| Formula | Case | Theory | Remark | PE vs. resting slab + distant projectile [eV] |
|---|---|---|---|---|
| amorphous SiO₂ with 1.4 free OH groups per nm² | one impact of a neutral 25 eV Kr atom, incident along the normal, aimed at a point 0.1 Å from the highest Si atom, on a line that passes 1.28 Å from O at the top and 1.96 Å from H 0.1 Å above the top, slab at 0 K, at the moment of the greatest force on the projectile | r²SCAN | not checked against measurements; one trajectory, not a mean; a learned potential made the glass | 10.78 |
| chlorinated monoclinic HfO2(-111), with 2.3 terminal Cl and 6.9 bridging Cl per nm² | one impact of a neutral 15 eV Ar atom, incident along the normal, aimed at a point 0.1 Å from the middle of the widest gap between the top atoms, on a line that passes 0.14 Å from O 0.6 Å below the top and 1.89 Å from Hf 0.1 Å below the top, slab at 0 K, at the moment of the greatest force on the projectile | RPBE on r²SCAN geometries | not checked against measurements; one trajectory, not a mean | 9.62 |
| (100)-oriented Si slab with a 2×1 reconstruction and every dimer atom singly terminated by H | one impact of a neutral 50 eV Ar atom, incident at 55° from the normal, on a line that passes 1.74 Å from H 1.4 Å above the top and 0.54 Å from H 1.4 Å above the top, slab at 0 K, at the moment of the greatest force on the projectile | RPBE on r²SCAN geometries | not checked against measurements; one trajectory, not a mean | 11.69 |
| β-Si3N4(0001) with 6.0 Si-H and 6.0 NH per nm² | one impact of a neutral 25 eV Ar atom, incident along the normal, on a line that passes 0.10 Å from H 0.6 Å above the top and 0.53 Å from N 0.2 Å below the top, slab at 0 K, at the moment of the greatest force on the projectile | r²SCAN+rVV10 on r²SCAN geometries | not checked against measurements; one trajectory, not a mean | 10.33 |